1. P-for-W substitution in amorphous Ta$_{40}$W$_{35}$Si$_{25}$, averaged over sites: DFT-r2SCAN (remark: not checked against measurements; a learned potential made the glass; only 2 sites gave a value; sites were chosen for an easy hop of the host's atom) barrier to hop into a neighbouring W vacancy 0.85 eV